DFT results

Ag2NiGeS4 (space group P1) by r2SCAN and PBEsol+U -> ε(0) 12.5
Li2CeN2 (space group P-3m1, #164), electron carriers by r2SCAN with spin–orbit coupling (remark: The undoped crystal's own electrons and holes change the coefficient by 10 μV/K or more up to 10¹⁹ per cm³ at 900 K, and the second set's often at heavier doping and lower temperature too. Those values hang on the gap, and on giving electrons and holes the same relaxation time. r2SCAN usually makes a gap too narrow. HSE06 gives these bands a gap of 2.68 eV; The electrons are so heavy that they may hop rather than move in bands, which the calculation assumes) -> thermoelectric power at 900 K and a carrier density of 1e+18 cm⁻³ -23 μV/K, thermoelectric power at 900 K and a carrier density of 1e+19 cm⁻³ -681 μV/K, thermoelectric power at 900 K and a carrier density of 1e+20 cm⁻³ -500 μV/K, thermoelectric power at 900 K and a carrier density of 1e+21 cm⁻³ -301 μV/K